{"formula": "LaCoO3", "sg": "Imma", "case": "-4.5% biaxial strain in the (010) plane, other dimensions held", "xc": "DFT (r2SCAN)", "maximum site-projected spin moment [Bohr magnetons]": 0.073}
{"formula": "ordered In0.75Ga0.25S", "case": "two-dimensional structure, -0.5% biaxial strain in its plane", "xc": "PBE+D3", "harmonic mean of the directional hole effective masses [m0]": 3.457}
{"formula": "RuFe2Ni", "sg": "P4/mmm", "xc": "SevenNet-0 (machine-learned potential)", "average volume per atom [A^3/atom]": 12.5}
{"formula": "Ga4P2AsSb", "sg": "Pmm2, No. 25", "case": "-2% biaxial strain in the (100) plane", "xc": "GFN1-xTB (tight binding)", "average volume per atom [A^3/atom]": 23.7}
{"formula": "MgFeCr4O8", "sg": "Imm2", "case": "+0.75% uniaxial strain along [100]", "xc": "SevenNet-0 (machine-learned potential)", "remark": "doubtful", "energy difference ΔE with respect to the unstrained lattice [meV/atom]": 0.195, "axial stress under uniaxial loading (tensile positive) [GPa]": 0.776}
{"formula": "ordered In0.5Ga0.5Se", "sg": "P63mc, No. 186", "xc": "PET-MAD-S 1.6+D3(BJ) (machine-learned potential)", "average volume per atom [A^3/atom]": 26.9}
{"formula": "rhombohedral FeF3", "sg": "R-3c", "case": "+1.12% shear strain between [11-20] and [1-100]", "xc": "PBEsol+U", "maximum site-projected spin moment [Bohr magnetons]": 4.320, "energy difference ΔE with respect to the unstrained lattice [meV/atom]": 0.207, "stress in shear [GPa]": 0.465, "experimental value": "unstrained FeF3 (rhombohedral, R-3c): ordered moment 4.45 μB (for Fe, neutron diffraction)"}
{"formula": "Pb2ZrNbO6", "sg": "P4/mmm", "case": "+3% uniaxial strain along [110], other dimensions held", "xc": "DFT (PBEsol)", "mean density of states in a window of roughly ±0.2 eV centred on EF [states/eV per atom]": 0.338, "axial stress under uniaxial loading (tensile positive) [GPa]": 7.221}
{"formula": "Ag2ZnSnS4", "sg": "I-42m", "xc": "DFT-LDA", "total-energy difference E − E_Pmn21 [meV/atom]": 6.94}
{"formula": "GeSi3C4", "sg": "R3m", "case": "at 15 GPa", "xc": "DFT (PBEsol)", "(V − V0)/V0 [%]": -7.438}
{"formula": "SnTi2MnO6", "sg": "R3, No. 146", "case": "+1% biaxial strain in the (0001) plane", "xc": "DFT-LDA", "maximum site-projected spin moment [Bohr magnetons]": 4.702}
{"formula": "MoW2Te6", "case": "sheet", "xc": "HSE06@PBE", "computed band gap [eV]": 1.65}
{"formula": "TiZrBa2O6", "sg": "Fm-3m, No. 225", "xc": "DFT (PBE)", "average volume per atom [A^3/atom]": 14.0}
{"formula": "VTiO4", "sg": "I-4m2, No. 119", "case": "started as I-4m2", "xc": "WC", "computed band gap [eV]": 0.00}
{"formula": "LaYAl2O6", "sg": "P4/mmm", "case": "at 20 GPa", "xc": "WC", "remark": "doubtful", "harmonic mean of the directional hole effective masses [m0]": 0.814}
{"formula": "CaTiO3 (calcium titanium trioxide)", "sg": "R3m, No. 160", "xc": "DFT (PBE)", "computed minimum direct energy gap [eV]": 3.116, "experimental value": "CaTiO3 (orthorhombic perovskite, Pnma): smallest direct gap 3.5 eV (Gamma-Gamma, approximate)"}